Calculated properties

HSEsol gives HgBeS$_2$ in I$\bar{4}$2d an optical permittivity ε$_{opt}$ of 6.35, a lowest zone-center optical phonon frequency of 49 cm^-1 and a max. Gamma-point phonon frequency (incl. LO/TO splitting) of 589 cm^-1.
DFT-r2SCAN predicts that Cu$_2$NiO$_2$ in C2/c has a D$_{calc}$ of 5.84 g/cm3, a decomposition energy ΔE$_d$ (compound minus competing phases) of 157 meV atom⁻¹ and an E$_{coh}$ of 4.24 eV/atom.
DFT-r2SCAN predicts that Rh$_2$ZrSi in Pnma has a width of the photon-energy interval showing hyperbolic behaviour of 0.00 eV, a chroma C* of 1, a L* of 78, a CIELAB a* of -1, a CIE b* of -1 and a lowest of the three principal plasma energies of 1.97 eV.
DFT-r2SCAN gives ScInS3 in I41/amd an optical dielectric constant calculated with r2SCAN of 6.30.
r2SCAN+U predicts that CaCu2O4 in I41/a has a compression modulus of 131 GPa.
DFT-HSE06 predicts that anorpiment (arsenic trisulfide) has a computed minimum direct band gap of 2.89 eV. As measured, As2S3 (phase not stated) has a smallest direct gap of 2.8 eV (single crystal, absorption).
DFT-HSE06 gives RbCo3O6 in C2/m a mean atomic volume of 13.6 A^3/atom.
r2SCAN+rVV10 predicts that wurtzite-stannite Ag$_2$HgSnSe$_4$(010) has a surface formation energy of 0.25 J m⁻².
optB86b-vdW predicts that beta-gallium selenide has a formation energy per atom of -0.56 eV/atom. When GaSe (phase not stated) is measured, the formation enthalpy is -145 kJ/mol (single crystal, 298.15 K, combustion and synthesis calorimetry).
DFT-r2SCAN predicts that Ba$_2$CuScO$_4$(100) in P4/mmm has a surface formation energy of 0.96 J m⁻².
DFT-r2SCAN predicts that Ca7Sb3N2 in I4/mmm has a formation energy per atom of -1.24 eV/atom.
RPBE gives WMo$_2$NiB$_3$(130) in Cmcm (remark: on (130), O next to Mo and W, H to Mo and Ni) an E$_{ads}$(dissociated H$_2$O, adjacent fragments, RPBE) of -1.28 eV.
a calculation of effective masses (r2SCAN on HSE06's structure, without spin-orbit coupling) gives hexagonal perovskite Ba$_5$Ta$_4$O$_{15}$ an energy separation between the VBM and the opposite-spin valence band edge of 0.00 eV.
DFT-r2SCAN gives β-tantalum oxynitride in P2$_1$/c an optical dielectric constant calculated with r2SCAN of 7.90.
DFT-r2SCAN predicts that Y2ScS3 in P-3m1 has a transparency bandwidth above the lowest plasmon energy of 0.00 eV, a width of the photon-energy interval showing hyperbolic behaviour of 0.00 eV, a chroma C* of 36, a L* of 89, a CIELAB a* of -5 and a CIE b* of 36.
DFT-r2SCAN gives YMn2O5 in Pbam a net magnetization of 0.00 μB per atom.